First-principles data

[r2SCAN] BeB2O4 (space group Pna21), (110) surface: γ_surf = 1.10 J/m^2
[r2SCAN] moganite-type aluminum phosphate: formation energy = -2.86 eV atom⁻¹ [experimental value: AlPO4 (phase not stated): formation enthalpy -1733.8 kJ/mol (single crystal, 298 K)]
[r2SCAN] TmY3Se3S3 (space group I213): elastic shear modulus = 26 GPa, Young's modulus (Y) = 69 GPa
[r2SCAN+U] K5Co7O12 (space group P1): largest atomic magnetic moment = 2.76 Bohr magnetons, magnetisation μ0M = 0.07 T, FM stabilisation energy against the most favourable competing order = -203.9 meV per magnetic atom
[r2SCAN] InZr2TiN5 (space group P21): cell volume per atom = 11.8 Å^3/atom
[r2SCAN+U] YCoO3 (space group Pnma): bulk modulus = 219 GPa
[r2SCAN] Cu5InO4 (space group Pbcn): calculated lowest direct bandgap = 0.42 eV
[r2SCAN+U] VWO4 (space group Cmmm): ρ_calc = 7.57 g/cm3, decomposition energy ΔEd (compound minus competing phases) = -17 meV per atom
[HSE06] CsRb2TlAt4 (space group R-3m): calculated E_gap = 3.25 eV
[r2SCAN] MgSi3 (space group Pbcm): formation energy = -0.01 eV atom⁻¹
[r2SCAN+U] Mn3Ti2TcO9 (space group P3c1), (01-11) surface: γ_surf = 1.45 J/m^2
[r2SCAN+U] Cu4FeAl3O8 (space group R-3m): bulk modulus = 178 GPa
[r2SCAN+rVV10] CoRhBi (space group Cmcm), no spin: formation energy = 0.36 eV atom⁻¹
[r2SCAN] aluminum arsenate (space group P-421m): net magnetic moment μ = 0.00 μ_B/atom
[r2SCAN] (321)-oriented Cs2AuI surface (space group Fm-3m): γ_surf = 0.16 J/m^2
[r2SCAN+rVV10] (310)-oriented Sr2Hf2S7 surface (space group C2/m): γ_surf = 0.41 J/m^2
[r2SCAN+rVV10] CaCr2Se4 (space group Fd-3m): net magnetic moment μ = 0.86 μ_B/atom
[r2SCAN] Nb12Mn3Fe (space group Fm-3): ρ_calc = 8.09 g/cm3, decomposition energy ΔEd (compound minus competing phases) = 26 meV per atom, cohesion energy = 5.71 eV atom⁻¹, electronic DOS g(EF) = 0.62 per eV per atom
[r2SCAN] Co3NiAlSi3 (space group Pm): elastic shear modulus = 105 GPa, Young's modulus (Y) = 264 GPa
[r2SCAN] TaReIr (space group I41/amd), along: 0 0 1: ideal strength under tension parallel to c = 41.4 GPa, strain at ultimate tensile strength (UTS) = 25 %
[r2SCAN] Sr3VSb3 (space group Pnma): cell volume per atom = 34.7 Å^3/atom
[r2SCAN+rVV10] Bi2O3 (space group Pnma): calculated E_gap = 3.08 eV [experimental value: Bi2O3 (phase not stated): band gap 2.8 eV (n-type electrode)]
[r2SCAN+rVV10] LaBiRuO5 (space group P-1): cell volume per atom = 13.9 Å^3/atom
[r2SCAN] Ta6Mo12Ga5AlB24 (space group P-62m): ρ_calc = 9.29 g/cm3, decomposition energy ΔEd (compound minus competing phases) = 56 meV per atom, cohesion energy = 6.37 eV atom⁻¹, electronic DOS g(EF) = 0.41 per eV per atom
[r2SCAN] KNaNpO3 (space group Pmma): calculated E_gap = 0.00 eV
[r2SCAN] Cr2FeP3 (space group P21/c): ρ_calc = 5.54 g/cm3, cohesion energy = 4.11 eV atom⁻¹, electronic DOS g(EF) = 0.338 per eV per atom
[r2SCAN] Zr3Pd4As4 (space group Pm): bulk modulus = 134 GPa
[r2SCAN] Zn2ZrO4 (space group Pbcn): cell volume per atom = 12.1 Å^3/atom
[r2SCAN+rVV10] LiScCrAs2 (space group Pnma): cell volume per atom = 18.2 Å^3/atom
[r2SCAN] Ru3WO8 (space group Immm): ρ_calc = 7.90 g/cm3, decomposition energy ΔEd (compound minus competing phases) = 33 meV per atom, cohesion energy = 5.62 eV atom⁻¹, electronic DOS g(EF) = 0.27 per eV per atom
[r2SCAN+rVV10] HoGaBr6 (space group P21/c), no spin: formation energy = -1.50 eV atom⁻¹
[r2SCAN] SrPd2Ge2 (space group I4/mmm): net magnetic moment μ = 0.00 μ_B/atom